Simulation summary

Sr2ZrSnO6 in #225 | HSE06@PBE | calculated direct band gap 5.959 eV
NaLaZr2O6 in #51, +2.4% biaxial strain in the (010) plane | PBE | calculated E_g 3.5 eV